First-principles data

- dissociation of gaseous HfCl4(OH2) into HfCl4 and H2O: ωB97M-V//ωB97X-D3(BJ) (remark: not checked against measurements) bond dissociation energy at 0 K 0.65 eV